hybrid DFT (HSE06) gives interstitial Ta in CuAu-ordered GaAlAs2 (P-4m2) (an ordered alloy, with the pure elements as reservoirs) (remark: a lower state may be missing; a hybrid suits this metal reservoir poorly; not checked against measurements) a defect formation energy at mid-gap of 3.63 eV, an energetically most favorable charge state, Fermi level halfway between VBM and CBM of 1 e, a charge-state +2 formation energy (EF at the VB maximum) of 1.79 eV, a charge-state +1 formation energy (EF at the VB maximum) of 2.70 eV and a charge-state 0 formation energy (EF at the VB maximum) of 4.03 eV.

rev-vdW-DF2 gives atomic N adsorbed on Si-terminated CoSi2(111) precovered with 16.1 Si per nm² (1.12 nm² cell) (remark: the surface itself rearranges) a shortest adsorbate-to-substrate N–Si bond distance of 1.87 Å.

optB88-vdW//rev-vdW-DF2 predicts that RuF4 adsorbed on Al-terminated RuAl(100) precovered with 7.4 C per nm² (1.07 nm² cell) (remark: the same calculation in rev-vdW-DF2 missed its lab check on clean surfaces; the surface itself rearranges; the layer rearranges into a lower form than its reference; the layer has a lower arrangement that the search missed; the search may have missed a lower arrangement of the layer) has an adsorption energy E_ads (negative = bound) of -7.18 eV and a change in adsorption energy relative to the clean surface (positive = weaker binding) of 1.45 eV.

HSE06 + Boltzmann transport with a constant relaxation time predicts that Ni3Sn-type LaAl3 (No. 194) (r2SCAN structure) (remark: the same calculation in r2SCAN missed its lab check on Hall coefficients for a constant mean free path; the mean Hall coefficient's sign depends on the scattering that is assumed; so anisotropic that a polycrystal's value can lie far from the mean) has an ordinary low-field Hall coefficient RH for B ∥ a at 295 K (negative for electrons) of 5.24 ×10⁻¹⁰ m³/C, an ordinary part of the weak-field Hall coefficient at 295 K for H//c (RH < 0 if electron-like) of 3.65 ×10⁻¹⁰ m³/C and an ordinary RH at 295 K (low-field limit, directional average, negative if electron-like) of 4.71 ×10⁻¹⁰ m³/C.

rev-vdW-DF2 gives the (110) Co1 Si1 surface (No. 198) (outer planes as cut: Co/Co/CoSi/Si at depths of 0.0/0.2/0.9/1.5 Å) (remark: not checked against measurements) a surface energy γ (at mid-range chemical potentials) of 3.3 J/m², a surface energy γ (Si-poor limit) of 3.0 J/m² and a surface energy γ (Si-rich limit) of 3.5 J/m².

ωB97M-V//ωB97X-D3(BJ) predicts that gas-phase fragmentation of the PO2Br⁻ anion to O⁻ and neutral POBr (remark: not checked against measurements) has a reaction energy for dissociation at 0 K of 5.59 eV.

ωB97X-D3(BJ) predicts that gaseous Mg(OH)2⁻ (doublet, anion of: dihydroxomagnesium) has a Mg–O distance (center to ligand) of 1.872 Å and a ∠O–Mg–O of 129 degrees.

r2SCAN-D4//PBE0-D3(BJ) gives the gas-phase reaction Bi(NMe2)3 + HF → BiF(NMe2)2 + HNMe2 (remark: not checked against measurements) a ΔrH(298 K) of -75.0 kJ mol⁻¹.

DFT (r2SCAN) predicts that H trapped at a vacancy of Nb in NbN (P-6m2) (H next to 2 Nb and 4 N) (remark: not checked against measurements) has an Eb of interstitial H to the vacancy (no ZPE, Eb > 0 for attraction) of 0.66 eV and a vacancy trapping energy of interstitial hydrogen with zero-point correction (positive when trapping is favorable) of 0.70 eV.

B2GP-PLYP-D3(BJ)//ωB97X-D3(BJ) gives the gas-phase dissociative ionization e⁻ + CH2OMe → CH3OCH + H⁺ + 2 e⁻ (parent molecule: methoxymethyl radical) (remark: not checked against measurements) a thermodynamic energy threshold E_thr at 0 K of 17.04 eV.

PBE0-D3(BJ) on r2SCAN+rVV10 geometries predicts that one Kr atom in amorphous SiO2 containing one OH for every six silicon atoms (simulated as Si36O75H6) (at one cell's bottleneck, in a ring of 7 Si and 7 O atoms, centred 2.16 Å from the nearest atom of the undisturbed glass, closest contact Kr to O 2.75 Å) (remark: not checked against measurements; the glass is a bond-switching model) has an energy barrier for permeation from the gas phase to the highest saddle point on the most favourable path through the glass of 1.42 eV and a migration barrier from the lowest-energy site to the highest saddle point on the most favorable path through the glass of 1.77 eV.

DFT (r2SCAN) predicts that an O atom (bonded to 1 In, 1 Ga and 1 Zn; 3.28 Å from the defect) at an O vacancy (charge +2; the missing O was bonded to 1 In and 3 Zn; nearest metals In at 2.0 Å, Zn at 2.0 Å, Zn at 2.3 Å, Zn at 3.1 Å and Zn at 3.2 Å) in low-density amorphous InGaZnO4 (4.75 g/cm³) (remark: not checked against measurements; a learned potential made the glass; without the cell's charged background, about 0.2 eV higher per unit of positive charge; with the core hole its sign may differ) has an initial-state O 1s core-level binding energy shift relative to the O average in the defect-free film of 0.29 eV and an initial-state oxygen 1s core-electron binding energy minus that of the same atom without the defect of 0.19 eV.

HSE06 ΔSCF on r2SCAN+rVV10 geometries predicts that a surface Hf atom (bonded to 6 O, and to F of the adsorbate; 1.9 Å below the adsorbate-free surface's top heavy atom) beside intact adsorbed SF6 on surface-hydroxylated m-HfO2(-111) (2.3 OH_t and 2.3 OH_br per nm²) (coverage 0.76 per nm²) (remark: its lab check passed, but had no case like this; less sure for a transition metal in a compound) has a ΔBE(Hf 4f7/2) vs. the substrate peak of -0.08 eV.

ωB97M-V//ωB97X-D3(BJ) predicts that the gas-phase dissociation InMe2Ph⁻ → InMe2 + Ph⁻ (remark: not checked against measurements) has a reaction energy for dissociation at 0 K of 2.54 eV.

B2GP-PLYP-D3(BJ)//ωB97X-D3(BJ) predicts that the gas-phase ion-pair formation e⁻ + B(OiPr) → B⁻ + OiPr⁺ (rearranged) + e⁻ (remark: not checked against measurements) has a thermodynamic energy threshold E_thr at 0 K of 11.69 eV.

LC-ωPBE-D3(BJ)/SMD//B3LYP-D4 gives the aqueous reaction H3PO4 + [Si(OH)3(OAl(OH)3)]⁻ → Si(OH)3(OP(O)(OH)2) + [Al(OH)4]⁻ (undissociated molecules at 1 mol/L in pure water, no explicit solvent) (remark: checked against only a few measurements) a reaction Gibbs energy ΔrG at 25 °C of 30.5 kJ mol⁻¹.

r2SCAN on r2SCAN+rVV10 geometries predicts that a surface Al atom (bonded to 6 O; 0.7 Å below the adsorbate-free surface's top heavy atom) beside reacted SiCl4 (split into Cl3Si (on Al and O) and Cl (on Al)) on clean (0001) face of Al2O3 in the alpha phase (coverage 0.73 per nm²) (remark: other products may be lower) has a ground-state q_Bader(Al) of 2.49 e and a Bader charge of Al with the core hole (hole charge included) of 2.93 e.

r2SCAN-D4//ωB97X-D3(BJ) predicts that the gas-phase dissociative electron attachment e⁻ + BF3(NCMe) → BF2(NCMe)⁻ + F (NCMe: acetonitrile) (remark: not checked against measurements) has a thermodynamic energy threshold E_thr at 0 K of 4.74 eV.

ωB97M(2)//PBE0-D3(BJ) predicts that the gas-phase reaction Rh(MeCp)(chd) + NH3 → Rh(NH2)(chd) + MeCpH (chd: 1,3-cyclohexadiene) (remark: not checked against measurements) has a ΔrH(298 K) of 225.7 kJ mol⁻¹.

optB88-vdW//rev-vdW-DF2 predicts that CH2* → CH* + H* on Cu(111) (remark: not checked against measurements) has a reaction energy E_rxn, non-interacting separate adsorbates of 0.44 eV.

scalar-relativistic r2SCAN gives the C + Ta system (two neutral atoms in free space) (lowest electronic state found) a gap from the lowest to the next electron configuration found with the atoms 1 Å apart of 0.06 eV, a gap from the lowest to the next electron configuration found with the atoms 1.1 Å apart of 0.03 eV, a gap from the lowest to the next electron configuration found with the atoms 1.2 Å apart of 0.22 eV, a gap from the lowest to the next electron configuration found with the atoms 1.3 Å apart of 0.37 eV, a gap from the lowest to the next electron configuration found with the atoms 1.4 Å apart of 0.41 eV and a gap from the lowest to the next electron configuration found with the atoms 1.5 Å apart of 0.37 eV.

LAK on r2SCAN geometries predicts that an O atom (bonded to 4 In; 2.85 Å from the defect) at an O vacancy holding one H (charge +1; as H on metal; the missing O was bonded to 3 In; nearest metals In at 1.8 Å, In at 2.1 Å, In at 3.5 Å, In at 3.6 Å and In at 3.6 Å) in amorphous In-Zn oxide (In:Zn = 2:1) (remark: such values missed their lab check; a learned potential made the glass; includes a lasting rearrangement of the glass) has a nuclear quadrupole coupling constant C_Q of ¹⁷O of 2.63 MHz.

DFT (r2SCAN) gives polar o-ZrO2 co-doped with cation-site Y (6.25%) and anion-site F (3.12%) (stress-free, one quasi-random Zr30Y2O62F2 cell) a direction-averaged clamped-strain static permittivity of 25.2, a static k value along the long a-axis at fixed strain of 21.3, an εb at fixed strain (static) of 27.0 and an ε33^S (static, polar axis c) of 27.2.

r2SCAN+rVV10 predicts that the band of the Mo-Cl stretch of Cl bonded to Mo (mixed with the motion of the slab's own bonds; one mode per cell) at the reacting site after the step MoO2Cl2 → MoO2Cl* + Cl* on bare AlN(10-10) (0.9 nm² cell) (remark: the product may have lower forms; less sure, as it couples to atoms that were held) has a contribution of the assigned motion to the band of 52 %.

binary-encounter-Bethe (BEB) theory on Hartree-Fock orbitals with an ωB97M-V threshold gives gaseous CoHCl2 (name: dichlorohydridocobalt) (remark: not checked against measurements; Hartree-Fock's electronic state may differ from DFT's) a total ionisation cross section σ_ion for 12 eV electrons of 0.0881 Å², a total ionisation cross section σ_ion for 15 eV electrons of 1.15 Å², a total ionisation cross section σ_ion for 20 eV electrons of 3.34 Å², a total ionisation cross section σ_ion for 30 eV electrons of 6.24 Å², a total ionisation cross section σ_ion for 50 eV electrons of 8.70 Å² and a total ionisation cross section σ_ion for 70 eV electrons of 9.25 Å².

transition-state theory on r2SCAN+rVV10 predicts that the reaction RuO4 → RuO4* (with its Ru=O added across a bond of the surface's Si, which opens) on dried amorphous SiO2, with strained, exposed Si and 1.4 free OH per nm² (1.45 nm² cell, gas at 10 Pa) (remark: this method missed its lab check on sticking probabilities; no saddle was found; one patch of a glass that a learned potential made; the slab has a lower form) has a log₁₀ of the forward reaction rate per surface site (s⁻¹) at 250 °C, back reaction ignored of 4.3.

r2SCAN on HSE06 geometries predicts that the hydrogen interstitial in Ga1 N1 (charge 0, spin 1/2, about C3v symmetry, nucleus: Ga with 4 N at 1.95 Å, 3.97 Å from the atom with the most spin, mean of 3 alike) (remark: this charge is never the stable one) has an e²qQ/h for ⁶⁹Ga of 1.75 MHz and a N↑ − N↓ in the atom's Voronoi cell of 0.002 electrons.

PBE0-D3(BJ)//ωB97X-D3(BJ) gives gaseous HfS (name: hafnium monosulfide) (remark: not checked against measurements; includes a large, rough spin-orbit shift) a vertical EA of 1.18 eV, an adiabatic EA of 1.26 eV and a vertical detachment energy (VDE) of the anion of 1.41 eV.

DFT (PBEsol) gives rhodium-vacancy-assisted migration of rhodium-site chromium in Rh (path: the lowest for long-range travel) (remark: it may have changed its form; this method missed its lab check) an activation energy for migration under hydrostatic strain, volume change -1.5% of 1.693 eV, a lowest migration barrier over all orientations under -2% biaxial strain in the (111) plane of 1.661 eV and a lowest migration barrier over all orientations under +2% biaxial strain in the (111) plane of 1.423 eV.

DFT (r2SCAN) predicts that In+Nb co-substituted ZrO2 with the tetragonal P42/nmc structure (cation-site fractions: 3.12% In, 3.12% Nb) (stress-free, one quasi-random Zr30InNbO64 cell) (remark: not checked against measurements) has a tr(ε∞)/3 of 5.09.

r2SCAN+rVV10 with PBEsol's Born charges and ε∞ predicts that rutile TiO2 with 2 Al for Ti and 1 O vacancy in 16 formula units (lowest arrangement found, (100) film at -1% biaxial strain, space group Cm, the ideal rutile cell's axes, single domain at 0 K and fixed strain) (remark: this method missed its lab check; the rutile cell can't hold a distortion that may lower it; undoped rutile TiO2 comes out much too soft) has an isotropic average of the static dielectric tensor of 141, an out-of-plane static κ of 86.0, a zero-frequency relative permittivity along a of 86.4, a static relative permittivity along the b axis of 76.7 and a static dielectric constant along c of 259.

LAK on r2SCAN geometries predicts that an O atom (bonded to 1 In, 1 Ga and 1 Zn; 3.51 Å from the defect) at interstitial H (charge -1; as a hydroxyl; nearest metals Zn at 2.3 Å, Zn at 2.6 Å, Zn at 2.6 Å, In at 2.7 Å and Ga at 3.0 Å) in a-InGaZnO (In:Ga:Zn = 5:1:3) (remark: such values missed their lab check; a learned potential made the glass; it may ionize in a larger cell; metals trap two of the electrons, and in HSE06 such forms are almost never as stable as charge +1) has a nuclear quadrupole coupling constant C_Q of ¹⁷O of 5.15 MHz.